monoclinic AuInSn3 [Cc, monoclinic], +0.5% biaxial strain in the (100) plane / PBE (remark: doubtful) / strain energy: 0.172 meV atom⁻¹
trigonal ScInGa2O6 [P3m1, trigonal], at 4 GPa / PBEsol / static dielectric constant: 19.4